Computed values

According to HSE06 hybrid DFT, Sr₂SiS₈O₂₈ (P2₁/c, No. 14) has a calculated band gap of 7.20 eV.
At the r2SCAN meta-GGA level, Ti3SnO (Pm-3m) shows a second-order elastic constant C11 of 238 GPa, a second-order elastic constant C12 of 85.1 GPa and a second-order elastic constant C44 of 75.0 GPa.
According to r2SCAN meta-GGA, AlMoSc (Imma, No. 74) has an average net Bader charge per Sc atom of 1.49 e, an average net Bader charge per Mo atom of -1.54 e and an average net Bader charge per Al atom of 0.06 e.
At the r2SCAN meta-GGA level, Zn₅AuCo (P4/mmm, No. 123) shows an E_form of -0.05 eV atom⁻¹.
According to r²SCAN + spin-orbit coupling, RbK2TlI4 (P2/m) has a valence-band spin splitting of 0.00 meV, a valence-band linear Rashba/Dresselhaus spin-splitting coefficient of 0.00 eV Å, a conduction-band spin splitting of 0.00 meV and a conduction-band spin-splitting constant α of 0.00 eV Å.
According to r²SCAN+U, FeTi₃V₂P₆O₂₄ (R3, No. 146) has a shear modulus μ of 61.2 GPa, a Young modulus of 159 GPa, a lateral contraction ratio ν of 0.30, a theoretical density of 3.29 g/cc, a bulk modulus under hydrostatic loading of 132 GPa and a universal anisotropy of 0.07.
According to r²SCAN+rVV10, NpSc₃K₃Te₈ (R3̄m, No. 166) has an n-type DOS effective mass of 6.2 mₑ, a N_C (300 K) of 3.9e+20 cm^-3, a gap to the next-higher conduction band in the same spin channel of 0.02 eV, an energy separation to the opposite-spin conduction band minimum of 0.70 eV, an effective mass of holes of 0.64 mₑ and an effective hole mass for density of states calculations of 0.97 mₑ.
According to r²SCAN+rVV10, C₁₀H₆Br₄Cl₂CuN₂ (C2/c, No. 15) has an n-type DOS effective mass of 12 mₑ, a N_C (300 K) of 1e+21 cm^-3, a gap to the next-higher conduction band in the same spin channel of 0.01 eV, an effective mass of holes of 12 mₑ, an effective hole mass for density of states calculations of 8.0 mₑ and a N_v at 300 K of 5.7e+20 cm^-3.